Compound, Symmetry, Functional, Result
SbNS, #14, r2SCAN+rVV10, effective hole mass along the crystallographic c axis 0.45 m_e; b-axis hole effective mass 0.56 m_e; effective hole mass mh along the reciprocal axis a* 14 m_e
ScHfAg, #12, DFT (r2SCAN), product of resistivity and electron mean free path along the least favourable axis 26.5 ×10⁻¹⁶ Ω m²
quadruple perovskite HoCu3Fe4O12, -, r2SCAN+U, total magnetic moment without the 4f contribution 0.00 μB per formula unit
CuPdCl4, #2, r2SCAN+rVV10, C11 27.1 GPa; C12 8.9 GPa; C13 12.5 GPa; C22 23.7 GPa; C23 14.0 GPa; C33 87.4 GPa
Na3Yb2CrO6, #12, r2SCAN+U, n(Yb 5d) per atom summed over filled states 1.3; centre of gravity of the occupied Yb 5d states with respect to the top of the valence band -3.19 eV; n(Yb 4f) per atom summed over filled states 13.1; centre of gravity of the occupied Yb 4f states with respect to the top of the valence band -1.34 eV; n(Cr 3d) per atom summed over filled states 4.1; centre of gravity of the occupied Cr 3d states with respect to the top of the valence band -1.88 eV
Li2Ba3NpO6, C2/m, DFT (r2SCAN), net magnetization 0.00 μB/atom
C11H12N2O3S, P-1, r2SCAN+rVV10, calculated smallest direct gap 2.88 eV
Na2Mo2O5(SeO3)2, #15, DFT (r2SCAN), n(Mo 4d) per atom summed over filled states 3.4; centre of gravity of the occupied Mo 4d states with respect to the top of the valence band -4.14 eV; n(Se 4p) per atom summed over filled states 2.1; centre of gravity of the occupied Se 4p states with respect to the top of the valence band -4.65 eV; n(O 2p) per atom summed over filled states 4.8; centre of gravity of the occupied O 2p states with respect to the top of the valence band -2.51 eV